DFT results

| crystal | symmetry | case | theory | result | experiment |
|---|---|---|---|---|---|
| BN | Fmm2 | sheet, 2 layers | LDA | ionisation energy 6.04 eV | - |
| InGaAsSb | Pmm2 | - | GGA-PBE | atomic volume 29.7 Å^3/atom | - |
| cadmium(II) selenide | P4/nmm | - | PBE+D3(BJ) | Voigt–Reuss–Hill shear modulus 13.93 GPa; polycrystalline Young's modulus (Hill) 36.61 GPa; stiffness matrix element C11 57.83 GPa; stiffness matrix element C12 47.18 GPa; stiffness matrix element C13 25.24 GPa; stiffness matrix element C33 28.04 GPa | CdSe (P63mc): shear modulus 15.3 GPa, Young's modulus 41 GPa (polycrystal, 298 K) |
| (11-20)-oriented CoAuAl3 surface | P3m1 | slab thickness = 8.2 Å | LDA | theoretical band gap 0.00 eV | - |